Calculated properties

N on O's site with added H near the interface of amorphous HfO2 on amorphous InGa3Zn2O8, 2.3 Å into the amorphous InGa3Zn2O8 from interface 1
functional: HSE06
remark: one site in one model; the passivant doesn't stay bonded at the defect; its depth differs with its charge
total spin moment in charge state +6: 0.00 μ_B

Si, Se_Si-Te_Si associate, charge +1, spin 1/2, about C3v symmetry, nucleus: Te with 3 Si at 2.57 Å, part of the defect, 4.08 Å from the atom with the most spin
functional: PBEsol on HSE06 geometries
remark: probably depends on the cell's size; sensitive to the k-mesh; the isotropic part lacks core polarization; in a test radical the isotropic part was over 25% off the all-electron value
isotropic ¹²⁵Te hyperfine coupling a: -449 MHz
anisotropic ¹²⁵Te hyperfine constant b (A∥ = a + 2b): -2.99 MHz

nonpolar layered hexagonal Al₀.₆₇Sc₀.₃₃N with its layers held flat and silicon substituting for 2.08% of the cations and carbon for 2.08% of the anions, stress-free, one quasi-random Al31Sc16SiCN47 cell
functional: HSE06 on r2SCAN+rVV10 geometries
remark: not checked against measurements
relative energy with respect to the wurtzite phase: 89.6 meV per formula unit

wurtzite GaN [P63mc], W on Ga's site, charge +2, spin 1/2, about Cs symmetry, nucleus: N with 1 W at 1.93 Å and 3 Ga at 2.01 to 2.03 Å, 1.93 Å from the atom with the most spin
functional: HSE06
atomic p spin population ρp (PAW sphere): 0.008 electrons

reaction Ti(N(CH3)2)2Cl2* → Ti(N(CH3)2)Cl2* + N(CH3)2* on Si-terminated C54-TiSi2(111) precovered with 5.1 I per nm², 1.36 nm² cell
functional: harmonic transition-state theory on rev-vdW-DF2
remark: this method missed its lab check on clean surfaces' barriers; the surface itself rearranges; only an estimate, as no saddle converged; may be too fast, as any rise to the separated fragments isn't counted
log10(k1/s⁻¹), forward step, T = 200 °C: 1.6
log10(k1/s⁻¹), forward step, T = 300 °C: 3.2
log10(k1/s⁻¹), forward step, T = 400 °C: 4.4

second transition state in the aqueous cleavage of the Si-O bond of Si(OH)2F-OH by HF with H3PO4, 3 further explicit waters, etchant at 1 mol/L, its parts already together, associative path; at this point: H transfer
functional: B3LYP-D4/C-PCM
silicon–oxygen separation along the bond to the leaving group: 1.688 Å
imag. freq. (abs. value): 540 cm⁻¹

C [Fd-3m], Si on C's site next to interstitial C, in its lowest form at each charge
functional: r2SCAN
relaxation volume of the defect with charge -2, electron chemical potential at the VBM: 19.6 Å³
relaxation volume for q = -2, EF at the CBM: 18.0 Å³
(dE_f/dε_∥)_min over orientations, (001) biaxial strain, tension positive, q = -2, EF = E_VBM: -1236 meV/%
upper bound over defect orientations of the formation energy change per unit tensile biaxial strain in the (001) plane, charge -2, Fermi level at VBM: -484 meV/%
rate of change of the formation energy with uniaxial-stress tensile strain along [110], q = -2, Fermi energy at the valence band edge, lowest value over orientations: -687 meV/%
formation energy change per unit tensile strain under [110] uniaxial stress, highest value over orientations, q = -2, EF at the valence band maximum: -191 meV/%

(0001) surface of AlN with an F : top-Al ratio of 3 : 4, loaded with 6.0 HF/nm², 1.00 nm² cell
functional: r2SCAN+rVV10
remark: a rebuilt layer, which a real surface needn't reach; the polar slab has an unscreened field
average Bader charge before modification on lifted surface N bonded to 3 added H: -2.46 e
average Bader atomic charge after the modification, for lifted surface N bonded to 3 of the added H: -1.31 e
d_avg of uncleaved nitrogen–aluminum back bonds before the surface is modified (surface N subsequently raised and coordinated by 3 added H): 1.909 Å
average length of the intact N–Al back bonds after surface modification (lifted surface N bonded to 3 added H): 1.975 Å